We ran r2SCAN meta-GGA on RaMgCr2O8 (space group P-3m1, no. 164) and found that its formation enthalpy is -2.4 eV atom⁻¹. When MoCrCo (space group Imma, no. 74) is calculated with r2SCAN meta-GGA, the Mo 4d projected DOS at the Fermi level (states/eV per Mo atom) is 0.71, the Cr 3d projected DOS at the Fermi level (states/eV per Cr atom) is 0.56 and the Co 3d projected DOS at the Fermi level (states/eV per Co atom) is 0.55. When Cs2RuO2F4 (space group C2/m) is calculated with r2SCAN meta-GGA, the Bader volume averaged over Cs sites is 33.0 Å3, the Bader volume averaged over Ru sites is 9.4 Å3, the Bader volume averaged over O sites is 16.0 Å3 and the Bader volume averaged over F sites is 15.1 Å3. When Sr4Pd3Zn (space group Pmm2, no. 25) is calculated with r2SCAN meta-GGA, the formation enthalpy is -0.5 eV atom⁻¹.